{"compound": "ZnPdYb", "system": "(001)-oriented film, ~8 Å thick, outermost Yb replaced by Y", "method": "r2SCAN meta-GGA", "density of electronic states g(E) within roughly 0.2 eV on either side of the Fermi level [states/eV per atom]": 0.455}
{"compound": "RuW2Ta2", "space_group": "I4/mmm", "method": "DFT-LDA", "density of electronic states g(E) within roughly 0.4 eV on either side of the Fermi level [states/eV per atom]": 0.741}
{"compound": "1T-TaTe2", "space_group": "P-3m1", "system": "sheet, 4 layers", "method": "rVV10", "density of electronic states g(E) within roughly 0.2 eV on either side of the Fermi level [states/eV per atom]": 0.656}
{"compound": "PtCuSb", "space_group": "Cmce", "system": "(001) slab, thickness t = 12.9 Å", "method": "HSE06 hybrid DFT", "remark": "doubtful: it includes the strain energy of another functional's geometry", "E_surf [J/m²]": 1.24}
{"compound": "Cr3WNb4N4", "space_group": "Amm2", "system": "V_{Cr}^0 center (14-fold site), 24 atoms per supercell", "method": "DFT-LDA", "density of electronic states g(E) within roughly 0.4 eV on either side of the Fermi level [states/eV per atom]": 0.479}
{"compound": "TiWTa5C7", "space_group": "R3m", "method": "r2SCAN+D3(BJ)-ATM", "heat of formation [eV atom⁻¹]": -0.67}
{"compound": "CuP2BiSe6", "space_group": "R-3", "system": "ultrathin sheet, 1 monolayer", "method": "r2SCAN+rVV10", "remark": "doubtful", "IP [eV]": 5.97}
{"compound": "AcBr2I", "space_group": "Cmcm", "method": "HSE06 hybrid DFT", "a-axis lattice constant [Å]": 4.695, "unit-cell parameter b [Å]": 12.60, "lattice parameter c [Å]": 9.522, "density ρ [g/cm³]": 6.056, "nearest-neighbor distance averaged over all atoms [Å]": 3.223, "shortest interatomic contact [Å]": 3.173}
{"compound": "Hf2Mo2C3", "space_group": "C2/m", "system": "(110) surface, 9.0 Å film", "method": "r2SCAN+rVV10", "E_surf [J/m²]": 3.26}
{"compound": "In4PAs2Sb", "space_group": "I-4", "system": "As_{i}^0 center, 32 atoms per supercell", "method": "SCAN+rVV10", "calculated HOMO-LUMO gap [eV]": 0.000}
{"compound": "tin monoxide", "space_group": "P2_12_12_1", "system": "(010) slab, thickness t = 5.4 Å", "method": "HSE06 hybrid DFT", "calculated min. direct gap [eV]": 3.004, "lab value": "bulk SnO (P4/nmm): smallest direct gap 2.27 eV"}
{"compound": "PdIr2Y3", "space_group": "Cmmm", "method": "PBEsol+SOC", "density of electronic states g(E) within roughly 0.4 eV on either side of the Fermi level [states/eV per atom]": 0.458}
{"compound": "Al3GaInAs5", "space_group": "Cm", "system": "(010) slab, thickness t = 6.1 Å", "method": "HSE06 hybrid DFT", "nearest-neighbor distance averaged over all atoms [Å]": 2.458, "slab thickness between the outermost nuclei [Å]": 4.727, "shortest interatomic contact [Å]": 2.420}
{"compound": "BPSe4", "space_group": "I-4", "system": "neutral P interstitial, 30-atom cell, from the pure elements", "method": "WC", "remark": "doubtful: it includes the strain energy of another functional's geometry", "formation energy [eV]": 1.48}
{"compound": "CsRbLa2O4", "space_group": "P-6m2", "system": "neutral Cs vacancy, 32-atom cell", "method": "r2SCAN meta-GGA", "M_tot per cell [Bohr magnetons]": 1, "maximum local spin moment [Bohr magnetons]": 0.083}
{"compound": "CuAgY", "space_group": "I4mm", "method": "r2SCAN meta-GGA", "density of electronic states g(E) within roughly 0.2 eV on either side of the Fermi level [states/eV per atom]": 0.389, "average band velocity magnitude at EF [10⁵ m/s]": 5.938}
{"compound": "Rh3IrHf4As4", "space_group": "P-43m", "method": "DFT (PBEsol)", "volume [Å3/atom]": 18.2}
{"compound": "MnPt8", "space_group": "I4/mmm", "method": "PET-OMat-S (machine-learned potential)", "volume [Å3/atom]": 15.4}
{"compound": "La3In2Ge", "system": "(10-10) film, about 9 Å thick (on the ordered crystal's own axes), with Al for the outermost In", "method": "AM05", "density of electronic states g(E) within roughly 0.2 eV on either side of the Fermi level [states/eV per atom]": 0.861}
{"compound": "AlGa3InSb5", "space_group": "Cm", "system": "(010) slab, thickness t = 6.6 Å", "method": "HISS+SOC", "calculated band-gap energy [eV]": 0.70}
{"compound": "CuPd14Mn", "space_group": "P4/mmm", "system": "Zn_{Pd} center (site 4 of 5), 1 out of 28", "method": "N12", "remark": "doubtful", "M_tot per cell [Bohr magnetons]": 10.6}
{"compound": "In4Ni4Co4ZrHf3", "space_group": "P-43m", "method": "DFT (PBEsol)", "heat of formation [eV atom⁻¹]": -0.37}
{"compound": "TaN", "space_group": "P-62m", "system": "Zn substituting for Ta (6-fold site), 1 in 18", "method": "HSE06 hybrid DFT", "substitutional energy [eV]": 4.27}
{"compound": "alpha-cristobalite germanium dioxide", "space_group": "P4_12_12", "system": "In_{Ge} center, 1 out of 8", "method": "r2SCAN meta-GGA", "a-axis lattice constant [Å]": 5.102, "lattice parameter c [Å]": 6.929, "mean distance between the dopant and its 4 nearest neighbours [Å]": 2.041, "volume change per atom [%]": 1.872}